Relaxed structures from a DFT study of interstitial In near the interface of amorphous HfO2 on amorphous In3GaZn2O8

They can include metastable forms and reference structures, such as a clean host or a free molecule. Learned potentials proposed many of the starting structures, and made any amorphous part.

A periodic cell (Ga10Hf40In31O160Zn20, charge +2, net moment 1 μB), relaxed in HSE06:
261
Lattice="11 0 0 0 11 0 0 0 26.6804" pbc="T T T"
O 4.351 5.765 0.345
In 1.718 9.241 0.277
O 5.048 0.012 0.525
O 3.475 8.281 0.732
Ga 0.839 4.077 0.753
In 9.637 1.829 0.949
O 10.517 5.398 0.92
Zn 5.056 1.875 1.088
O 0.403 7.793 1.131
O 7.03 5.321 1.436
Zn 6.912 7.404 1.427
O 7.424 9.655 1.477
O 8.866 7.36 1.595
In 9.621 9.401 1.79
In 1.903 0.94 1.945
O 0.614 2.595 1.92
O 0.71 10.212 1.917
O 1.946 5.067 1.968
In 4.853 9.52 1.963
In 3.662 6.529 2.114
Zn 7.217 0.425 2.242
In 8.902 5.272 2.337
O 3.567 2.145 2.434
Zn 5.92 4.133 2.415
Ga 0.736 6.46 2.401
O 9.244 0.409 2.462
O 6.44 2.29 2.478
O 9.181 3.214 2.75
O 5.381 7.633 2.768
O 3.121 10.407 2.941
Zn 3.026 3.819 3.243
O 2.118 7.348 3.289
O 4.607 5.036 3.449
O 5.774 10.724 3.539
O 10.508 5.954 3.658
In 1.544 9.246 3.704
Zn 4.214 0.855 3.843
Zn 7.767 2.445 3.91
O 10.272 9.111 3.901
In 0.01 3.368 3.971
O 7.916 5.646 4.23
O 0.673 1.296 4.311
In 9.956 0.139 4.492
In 5.784 6.582 4.633
In 9.237 7.397 4.633
O 1.864 3.946 4.754
O 8.028 0.71 4.892
O 7.285 8.1 4.887
In 6.646 9.955 5.273
O 3.481 1.267 5.531
O 7.073 3.119 5.622
O 9.82 3.683 5.625
O 3.845 6.886 5.68
Ga 8.121 4.657 5.819
O 1.872 9.286 5.771
In 1.546 1.143 6.243
In 2.597 5.253 6.16
O 6.331 5.504 6.316
O 4.78 9.679 6.378
O 10.682 0.025 6.523
O 9.934 7.869 6.531
Ga 3.377 8.444 6.51
Zn 5.504 3.616 6.781
Ga 4.288 0.379 6.936
In 7.645 1.472 6.87
Zn 0.294 9.161 6.923
O 7.527 10.401 7.114
O 5.588 1.599 7.346
O 3.813 4.208 7.434
O 1.013 5.477 7.441
O 8.813 5.265 7.47
In 10.584 3.932 7.637
O 0.867 2.221 7.945
Ga 9.232 6.976 7.919
O 2.772 0.298 7.972
O 9.082 2.329 8.028
Zn 6.421 6.049 8.111
O 2.852 8.049 8.267
In 10.277 0.605 8.517
O 7.614 7.525 8.703
O 6.325 4.107 8.79
Zn 1.477 6.64 8.929
In 7.105 9.597 8.932
O 0.422 9.7 8.878
Zn 5.483 1.437 9.332
O 10.493 7.048 9.311
Zn 2.135 1.976 9.409
In 4.312 4.466 9.442
In 2.507 9.765 9.417
O 5.288 10.484 9.465
In 8.05 3.432 9.747
O 5.263 6.473 9.72
O 8.995 10.13 9.674
O 7.312 1.444 9.774
O 10.063 4.25 9.796
O 3.998 2.456 9.948
O 2.661 5.562 10.207
Ga 10.3 8.816 10.182
O 10.363 1.271 10.464
O 2.197 0.353 10.78
Ga 9.794 5.883 10.782
In 6.949 7.028 10.929
In 3.706 7.279 10.861
O 1.667 7.985 10.865
O 1.686 2.923 11.236
O 7.973 5.257 11.151
O 6.855 9.08 11.157
In 8.464 0.67 11.252
O 9.102 7.607 11.251
O 3.87 9.292 11.27
Ga 5.452 10.234 11.375
Zn 0.473 0.304 11.717
In 10.643 3.045 11.654
O 8.575 2.752 11.838
O 10.67 9.557 11.932
In 3.675 2.078 12.014
In 2.013 4.811 12.11
O 5.512 0.941 12.214
O 4.005 4.126 12.209
O 10.885 5.256 12.165
Zn 2.726 10.379 12.374
O 5.199 6.799 12.452
Zn 8.079 4.257 12.937
In 1.18 8.264 12.937
In 8.967 8.76 12.997
O 8.143 10.786 13.08
O 10.834 1.415 13.152
Ga 4.98 5.171 13.3
O 2.186 6.436 13.547
O 5.332 9.824 13.523
O 2.798 0.918 13.608
O 6.402 4.176 13.793
O 1.149 3.818 13.918
O 10.518 7.493 13.904
Zn 5.826 7.974 13.925
O 7.654 7.633 14.039
Hf 6.36 0.451 14.222
O 9.268 4.602 14.423
Hf 0.049 5.586 14.409
Zn 9.661 0.69 14.684
Hf 1.121 1.955 14.716
In 3.665 9.939 14.826
O 2.016 8.62 15.013
O 5.252 1.969 15.084
O 4.373 5.344 15.058
O 0.378 10.922 15.39
O 7.957 0.359 15.506
Hf 3.02 6.814 15.536
Zn 8.351 6.753 15.563
O 4.719 8.11 15.584
O 10.399 2.39 15.672
Hf 5.881 3.909 15.779
O 1.474 5.668 16.024
O 5.499 10.664 15.998
O 2.43 2.417 16.215
O 10.032 5.966 16.28
O 7.527 2.8 16.38
Hf 9.27 3.907 16.448
O 7.031 5.442 16.373
O 2.897 10.808 16.498
Hf 4.272 1.318 16.844
Hf 1.125 9.742 16.764
O 7.633 7.94 17.053
Hf 5.804 8.911 17.228
O 4.684 3.397 17.312
Hf 7.817 0.981 17.414
O 2.467 7.677 17.43
O 10.741 8.261 17.452
O 0.058 4.072 17.659
O 9.495 10.68 17.714
Hf 0.601 6.381 17.777
Hf 1.928 3.306 17.937
O 5.906 1.26 18.245
O 8.614 4.636 18.237
O 9.223 2.064 18.342
O 5.273 7.34 18.334
Hf 7.088 6.002 18.357
Hf 8.986 8.816 18.397
O 4.499 9.82 18.532
O 7.177 10.046 18.458
O 1.207 10.648 18.568
O 3.329 1.913 18.68
O 2.129 5.112 18.8
O 0.864 2.112 19.176
Hf 10.444 0.545 19.339
O 5.953 4.804 19.312
Hf 3.554 8.092 19.38
Hf 5.22 2.995 19.457
Hf 10.012 3.669 19.51
O 8.317 7.186 19.514
O 10.645 5.848 19.566
O 1.45 7.68 19.796
Hf 5.848 10.657 20.049
Hf 2.467 0.67 20.107
O 9.966 9.48 20.056
O 6.812 2.425 20.484
O 4.495 1.015 20.703
Hf 1.504 5.754 20.718
O 3.61 6.538 20.663
O 2.701 9.688 20.725
O 9.803 1.94 20.783
O 8.662 4.513 20.754
O 5.069 9.007 20.924
O 0.627 0.172 21.067
O 0.449 3.985 21.092
O 4.31 3.675 21.166
Hf 9.273 6.343 21.2
Hf 0.69 9.059 21.233
O 7.335 10.616 21.328
O 2.293 1.923 21.724
O 0.089 6.964 21.931
Hf 7.454 3.462 22.007
Hf 0.315 2.134 22.134
O 8.015 7.62 22.112
Hf 4.395 5.485 22.254
O 6.409 5.198 22.406
O 2.262 5.635 22.583
Hf 3.895 9.124 22.606
Hf 4.141 2.138 22.672
Hf 8.2 9.536 22.67
O 1.954 8.556 22.833
O 10.21 9.389 22.825
O 4.203 0.023 23.114
O 8.854 5.381 23.104
O 6.18 2.339 23.259
O 8.867 2.633 23.302
O 4.789 7.361 23.281
O 4.035 4.037 23.647
O 0.596 0.673 23.75
O 0.421 3.244 23.848
Hf 7.254 6.593 23.824
Hf 1.346 6.872 23.869
O 7.274 8.655 24.27
O 8.61 10.927 24.251
O 3.204 1.81 24.563
Hf 9.711 4.21 24.569
Hf 7.521 1.707 24.701
Hf 10.499 10.249 24.712
O 6.13 0.191 24.943
O 10.927 5.909 24.928
O 3.74 9.193 24.851
O 5.747 5.799 25.008
O 2.805 6.304 25.081
Hf 4.125 0.107 25.267
Hf 1.175 1.894 25.289
O 0.588 8.507 25.256
O 8.045 3.504 25.521
O 8.404 6.26 25.506
Hf 3.857 4.338 25.617
Hf 4.488 7.391 25.61
Hf 7.288 9.89 26.081
O 10.845 0.568 26.217
O 10.6 3.125 26.223
O 9.294 9.153 26.224
O 2.174 3.502 26.293
Zn 6.765 4.699 26.315
O 5.279 3.179 26.39
Hf 10.025 7.114 26.375
O 2.38 0.292 26.517
O 7.94 0.955 26.646
O 6.045 8.298 26.56

A periodic cell (Ga10Hf40In31O160Zn20, charge +1), relaxed in HSE06:
261
Lattice="11 0 0 0 11 0 0 0 26.6804" pbc="T T T"
O 4.366 5.755 0.348
In 1.721 9.231 0.277
O 5.035 0.013 0.53
O 3.482 8.274 0.73
Ga 0.846 4.071 0.754
In 9.636 1.827 0.946
O 10.525 5.394 0.929
Zn 5.052 1.872 1.098
O 0.404 7.79 1.131
O 7.037 5.317 1.435
Zn 6.914 7.399 1.423
O 7.423 9.65 1.471
O 8.868 7.357 1.59
In 9.623 9.399 1.787
O 0.622 2.593 1.924
O 0.715 10.208 1.917
In 1.906 0.936 1.957
O 1.952 5.066 1.966
In 4.854 9.521 1.966
In 3.666 6.527 2.11
Zn 7.221 0.424 2.237
In 8.906 5.276 2.345
O 3.57 2.144 2.45
Zn 5.923 4.138 2.419
Ga 0.74 6.458 2.402
O 9.247 0.407 2.458
O 6.452 2.296 2.466
O 9.19 3.218 2.746
O 5.385 7.634 2.761
O 3.124 10.404 2.947
Zn 3.032 3.821 3.257
O 2.122 7.35 3.285
O 4.61 5.042 3.45
O 5.777 10.732 3.534
O 10.509 5.97 3.661
In 1.541 9.245 3.706
Zn 4.21 0.846 3.865
Zn 7.77 2.46 3.906
O 10.269 9.119 3.894
In 0.019 3.367 3.975
O 7.914 5.668 4.225
O 0.684 1.297 4.307
In 9.959 0.146 4.495
In 5.78 6.604 4.637
In 9.237 7.411 4.641
O 1.865 3.974 4.757
O 8.033 0.732 4.883
O 7.284 8.123 4.879
In 6.647 9.977 5.278
O 3.49 1.271 5.55
O 7.071 3.147 5.608
O 9.821 3.703 5.614
O 3.842 6.922 5.672
Ga 8.121 4.679 5.814
O 1.87 9.317 5.763
In 2.59 5.29 6.17
In 1.554 1.141 6.25
O 6.332 5.531 6.316
O 4.783 9.707 6.377
O 10.681 0.042 6.518
O 9.938 7.905 6.527
Ga 3.376 8.478 6.516
Zn 5.504 3.647 6.791
In 7.648 1.503 6.864
Zn 0.309 9.182 6.945
Ga 4.297 0.398 6.979
O 7.54 10.432 7.103
O 5.594 1.639 7.335
O 3.816 4.258 7.435
O 8.822 5.305 7.445
O 1.008 5.525 7.445
In 10.588 3.97 7.632
O 0.867 2.253 7.923
Ga 9.227 7.016 7.917
O 2.763 0.321 7.988
O 9.085 2.368 8.012
Zn 6.408 6.088 8.113
O 2.829 8.098 8.253
In 10.272 0.636 8.511
O 7.606 7.561 8.683
O 6.319 4.142 8.783
Zn 1.466 6.7 8.949
In 7.114 9.635 8.928
O 0.427 9.743 8.88
Zn 5.502 1.501 9.332
O 10.477 7.097 9.308
Zn 2.121 2.013 9.407
O 5.297 10.551 9.404
In 4.303 4.518 9.453
In 2.499 9.798 9.463
In 8.046 3.477 9.74
O 5.259 6.515 9.72
O 9.003 10.169 9.662
O 7.329 1.48 9.759
O 10.045 4.312 9.773
O 3.997 2.5 9.915
O 2.659 5.62 10.196
Ga 10.319 8.86 10.202
O 10.377 1.316 10.443
O 2.221 0.403 10.834
Ga 9.781 5.944 10.782
In 6.938 7.078 10.937
In 3.697 7.325 10.875
O 1.641 8.011 10.861
O 7.962 5.306 11.142
O 6.827 9.128 11.11
In 8.485 0.71 11.246
O 1.669 3.028 11.161
O 3.855 9.342 11.186
O 9.085 7.663 11.253
Ga 5.421 10.28 11.322
In 10.64 3.112 11.611
Zn 0.489 0.362 11.729
O 8.567 2.804 11.807
O 10.664 9.624 11.927
In 3.651 2.143 11.971
In 2 4.89 12.103
O 5.477 0.953 12.202
O 4.003 4.199 12.158
O 10.869 5.313 12.155
O 5.199 6.817 12.459
Zn 2.743 10.432 12.48
Zn 8.077 4.297 12.925
In 1.267 8.39 13.009
In 9.005 8.804 13.015
O 10.779 1.511 13.104
O 8.127 10.823 13.063
Ga 4.983 5.181 13.303
O 2.72 1.165 13.542
O 5.286 9.812 13.507
O 2.16 6.481 13.604
O 6.398 4.161 13.781
O 1.126 3.89 13.885
O 10.555 7.577 13.902
Zn 5.821 7.999 13.92
O 7.657 7.677 14.029
Hf 6.304 0.408 14.203
O 9.24 4.721 14.408
Hf 0.069 5.663 14.413
Zn 9.594 0.791 14.612
Hf 1.122 2.019 14.641
In 3.508 9.759 14.822
O 5.244 1.944 15.076
O 4.383 5.29 15.066
O 0.328 10.996 15.258
O 1.868 8.475 15.44
O 7.927 0.32 15.491
Zn 8.35 6.727 15.515
O 10.34 2.442 15.626
O 4.707 8.065 15.596
Hf 3.025 6.728 15.662
Hf 5.878 3.863 15.77
O 5.442 10.621 15.986
O 1.467 5.559 16.058
O 2.396 2.393 16.202
O 10.051 5.987 16.298
O 7.536 2.774 16.384
Hf 9.254 3.947 16.416
O 7.066 5.396 16.364
O 2.816 10.791 16.454
Hf 0.93 9.868 16.726
Hf 4.231 1.263 16.799
O 7.664 7.921 17.028
Hf 5.831 8.897 17.206
O 4.675 3.347 17.298
Hf 7.822 0.948 17.387
O 10.809 8.21 17.517
O 2.675 7.275 17.617
O 9.635 10.601 17.631
O 0.024 4.024 17.669
Hf 0.642 6.321 17.811
Hf 1.885 3.235 17.939
O 5.901 1.218 18.216
O 8.614 4.572 18.252
Hf 7.102 5.966 18.347
O 9.201 1.956 18.402
O 5.376 7.328 18.366
Hf 9.024 8.761 18.373
O 7.237 10.044 18.432
O 4.524 9.765 18.529
O 1.212 10.645 18.594
O 3.31 1.852 18.662
O 2.107 4.966 18.893
O 0.831 2.081 19.216
O 5.961 4.75 19.279
Hf 10.432 0.483 19.374
Hf 5.206 2.948 19.424
Hf 3.598 8.006 19.376
Hf 10.002 3.609 19.516
O 8.351 7.143 19.497
O 10.653 5.793 19.588
O 1.461 7.62 19.827
Hf 5.873 10.642 20.03
Hf 2.47 0.617 20.105
O 9.957 9.449 20.064
O 6.8 2.367 20.46
O 4.499 0.976 20.692
Hf 1.504 5.691 20.744
O 3.639 6.48 20.676
O 2.721 9.637 20.725
O 9.793 1.888 20.822
O 8.657 4.473 20.768
O 5.117 9.004 20.95
O 0.64 0.123 21.089
O 0.412 3.951 21.14
O 4.343 3.638 21.172
Hf 9.283 6.302 21.2
Hf 0.708 9.008 21.234
O 7.366 10.607 21.308
O 2.3 1.896 21.716
Hf 7.435 3.406 21.98
O 0.091 6.93 21.954
Hf 0.323 2.099 22.136
O 8.018 7.594 22.094
Hf 4.413 5.447 22.267
O 6.426 5.163 22.406
O 2.274 5.6 22.604
Hf 3.912 9.104 22.593
Hf 8.211 9.511 22.649
Hf 4.138 2.105 22.665
O 1.965 8.526 22.837
O 10.217 9.36 22.831
O 4.207 0.001 23.115
O 8.876 5.383 23.116
O 6.176 2.301 23.258
O 8.848 2.622 23.304
O 4.798 7.337 23.286
O 4.04 4.001 23.657
O 0.61 0.644 23.761
Hf 7.265 6.575 23.816
O 0.415 3.208 23.858
Hf 1.35 6.849 23.873
O 8.611 10.909 24.243
O 7.287 8.636 24.258
O 3.2 1.782 24.563
Hf 9.712 4.189 24.563
Hf 7.521 1.69 24.702
Hf 10.5 10.229 24.707
O 6.131 0.169 24.947
O 10.934 5.885 24.94
O 3.745 9.174 24.852
O 5.754 5.777 25.002
O 2.812 6.286 25.091
Hf 4.125 0.087 25.269
Hf 1.177 1.873 25.298
O 0.591 8.488 25.258
O 8.054 3.484 25.532
O 8.403 6.252 25.512
Hf 3.863 4.325 25.621
Hf 4.496 7.375 25.602
Hf 7.298 9.872 26.071
O 10.839 0.555 26.217
O 10.607 3.119 26.231
O 9.3 9.14 26.223
O 2.183 3.485 26.298
Zn 6.775 4.688 26.315
O 5.285 3.166 26.391
Hf 10.03 7.099 26.374
O 2.378 0.279 26.522
O 6.053 8.286 26.549
O 7.944 0.938 26.643

A periodic cell (Ga10Hf40In31O160Zn20, net moment 1 μB), relaxed in HSE06:
261
Lattice="11 0 0 0 11 0 0 0 26.6804" pbc="T T T"
O 4.358 5.743 0.338
In 1.722 9.228 0.284
O 5.04 10.995 0.515
Ga 0.834 4.068 0.748
O 3.486 8.265 0.718
In 9.624 1.823 0.945
O 10.508 5.381 0.906
Zn 5.055 1.858 1.096
O 0.414 7.765 1.115
O 7.026 5.308 1.428
Zn 6.91 7.393 1.419
O 7.417 9.647 1.463
O 8.866 7.35 1.563
In 9.623 9.387 1.79
O 0.605 2.586 1.902
O 0.713 10.188 1.912
In 1.882 0.931 1.993
O 1.946 5.058 1.96
In 4.848 9.517 1.971
In 3.669 6.514 2.108
Zn 7.227 0.4 2.285
In 8.901 5.274 2.337
O 9.248 0.396 2.45
O 3.566 2.136 2.438
Zn 5.932 4.127 2.442
Ga 0.745 6.454 2.405
O 6.449 2.28 2.461
O 9.179 3.214 2.729
O 5.387 7.626 2.749
O 3.123 10.396 2.95
Zn 3.031 3.809 3.261
O 2.129 7.344 3.282
O 4.605 5.035 3.451
O 5.776 10.714 3.541
O 10.509 5.952 3.653
In 1.546 9.237 3.735
Zn 4.22 0.848 3.857
Zn 7.775 2.46 3.903
O 10.274 9.102 3.89
In 0.007 3.374 3.969
O 7.908 5.663 4.215
O 0.696 1.296 4.277
In 9.968 0.136 4.495
In 5.78 6.605 4.64
In 9.242 7.404 4.657
O 1.863 3.952 4.764
O 8.035 0.727 4.874
O 7.284 8.114 4.89
In 6.655 9.97 5.297
O 3.501 1.28 5.541
O 7.066 3.147 5.599
O 9.812 3.707 5.616
O 3.855 6.919 5.687
Ga 8.115 4.682 5.813
O 1.891 9.29 5.793
In 1.558 1.194 6.236
In 2.591 5.287 6.162
O 6.334 5.525 6.319
O 4.795 9.708 6.406
O 10.705 0.06 6.519
O 9.942 7.924 6.54
Ga 3.397 8.467 6.548
Zn 5.5 3.645 6.782
In 7.659 1.51 6.853
Ga 4.3 0.408 6.97
Zn 0.319 9.198 6.953
O 7.569 10.439 7.114
O 5.603 1.641 7.34
O 3.808 4.242 7.434
O 8.821 5.319 7.448
O 1.006 5.54 7.435
In 10.585 3.984 7.63
O 0.87 2.277 7.925
Ga 9.235 7.028 7.926
O 2.774 0.358 7.995
O 9.083 2.379 8.022
Zn 6.427 6.089 8.112
O 2.871 8.096 8.307
In 10.277 0.644 8.509
O 7.614 7.567 8.701
O 6.324 4.145 8.787
Zn 1.469 6.701 8.938
In 7.13 9.648 8.937
O 0.451 9.753 8.896
Zn 5.506 1.504 9.329
O 10.49 7.103 9.318
Zn 2.134 2.038 9.396
In 4.308 4.523 9.442
O 5.304 10.552 9.419
In 2.525 9.834 9.458
In 8.049 3.477 9.741
O 5.269 6.516 9.719
O 9.022 10.17 9.68
O 7.329 1.479 9.779
O 10.049 4.322 9.782
O 4.007 2.508 9.924
O 2.66 5.622 10.191
Ga 10.347 8.864 10.216
O 10.385 1.325 10.444
Ga 9.787 5.951 10.789
In 3.696 7.344 10.834
O 2.237 0.419 10.85
In 6.944 7.086 10.934
O 1.633 8.009 10.898
O 6.842 9.137 11.134
O 1.672 3.04 11.164
O 7.967 5.315 11.155
O 3.859 9.352 11.197
In 8.497 0.712 11.252
O 9.099 7.67 11.262
Ga 5.43 10.286 11.33
In 10.643 3.12 11.606
Zn 0.498 0.372 11.725
O 8.573 2.809 11.816
O 10.674 9.636 11.949
In 3.646 2.146 11.973
In 2.003 4.905 12.101
O 5.476 0.958 12.22
O 3.995 4.2 12.179
O 10.873 5.322 12.168
O 5.195 6.822 12.458
Zn 2.751 10.436 12.489
Zn 8.078 4.303 12.925
In 1.266 8.39 13.017
In 9.003 8.81 13.018
O 10.783 1.516 13.103
O 8.14 10.838 13.081
Ga 4.986 5.189 13.302
O 5.296 9.814 13.516
O 2.715 1.176 13.552
O 2.151 6.48 13.63
O 6.399 4.165 13.787
O 1.125 3.895 13.894
O 10.552 7.581 13.916
Zn 5.819 7.998 13.913
O 7.657 7.691 14.044
Hf 6.302 0.41 14.206
O 9.237 4.73 14.415
Hf 0.073 5.667 14.419
Zn 9.587 0.785 14.602
Hf 1.117 2.023 14.637
In 3.499 9.754 14.82
O 5.241 1.947 15.084
O 4.385 5.293 15.071
O 0.321 10.994 15.258
O 7.921 0.319 15.502
Zn 8.355 6.725 15.514
O 1.856 8.469 15.457
O 10.328 2.437 15.624
O 4.702 8.065 15.598
Hf 3.023 6.725 15.664
Hf 5.872 3.865 15.771
O 5.434 10.623 15.991
O 1.472 5.55 16.072
O 2.39 2.389 16.205
O 10.055 5.988 16.305
O 7.531 2.777 16.389
Hf 9.252 3.946 16.413
O 7.063 5.4 16.364
O 2.812 10.788 16.457
Hf 0.925 9.87 16.726
Hf 4.224 1.262 16.798
O 7.662 7.921 17.03
Hf 5.828 8.898 17.203
O 4.665 3.35 17.299
Hf 7.817 0.951 17.39
O 10.805 8.211 17.523
O 2.676 7.274 17.623
O 9.632 10.602 17.634
O 0.021 4.019 17.668
Hf 0.642 6.324 17.814
Hf 1.885 3.237 17.937
O 5.896 1.22 18.216
O 8.613 4.574 18.248
Hf 7.102 5.968 18.344
O 9.2 1.956 18.404
O 5.376 7.331 18.367
Hf 9.02 8.762 18.374
O 7.233 10.046 18.432
O 4.523 9.765 18.527
O 1.208 10.644 18.596
O 3.306 1.85 18.662
O 2.106 4.965 18.895
O 0.829 2.08 19.213
O 5.956 4.752 19.271
Hf 10.43 0.483 19.374
Hf 5.202 2.95 19.423
Hf 3.596 8.007 19.375
Hf 10.001 3.608 19.514
O 8.351 7.143 19.495
O 10.652 5.792 19.584
O 1.457 7.62 19.826
Hf 5.868 10.642 20.028
Hf 2.466 0.618 20.105
O 9.951 9.451 20.066
O 6.799 2.374 20.456
O 4.496 0.977 20.69
Hf 1.501 5.69 20.744
O 3.637 6.481 20.674
O 2.72 9.637 20.721
O 9.791 1.887 20.82
O 8.65 4.473 20.755
O 5.116 9.004 20.947
O 0.637 0.121 21.089
O 0.407 3.952 21.138
O 4.333 3.639 21.165
Hf 9.282 6.297 21.199
Hf 0.706 9.008 21.234
O 7.364 10.606 21.302
O 2.295 1.897 21.713
O 0.089 6.928 21.95
Hf 7.438 3.409 21.98
Hf 0.318 2.097 22.141
O 8.018 7.59 22.088
Hf 4.409 5.448 22.267
O 6.421 5.162 22.397
O 2.271 5.6 22.6
Hf 3.911 9.101 22.594
Hf 8.214 9.508 22.642
Hf 4.135 2.105 22.663
O 1.966 8.524 22.83
O 10.219 9.353 22.825
O 4.197 0 23.108
O 8.867 5.371 23.102
O 6.173 2.3 23.244
O 8.852 2.616 23.296
O 4.801 7.333 23.276
O 4.037 3.999 23.649
O 0.606 0.643 23.757
Hf 7.261 6.573 23.814
O 0.415 3.208 23.852
Hf 1.347 6.85 23.874
O 7.287 8.636 24.245
O 8.613 10.908 24.224
O 3.199 1.784 24.557
Hf 9.708 4.185 24.562
Hf 7.519 1.682 24.692
Hf 10.496 10.223 24.709
O 3.752 9.169 24.84
O 6.127 0.164 24.93
O 10.931 5.881 24.926
O 5.75 5.769 24.995
O 2.811 6.282 25.08
Hf 4.119 0.084 25.267
Hf 1.172 1.863 25.303
O 0.592 8.485 25.25
O 8.038 3.484 25.512
O 8.405 6.243 25.492
Hf 3.857 4.313 25.617
Hf 4.494 7.369 25.603
Hf 7.292 9.874 26.07
O 10.834 0.545 26.212
O 10.594 3.106 26.214
O 9.293 9.135 26.208
O 2.168 3.49 26.283
Zn 6.759 4.673 26.316
O 5.276 3.146 26.373
Hf 10.026 7.095 26.368
O 2.375 0.276 26.511
O 6.063 8.269 26.529
O 7.945 0.933 26.617
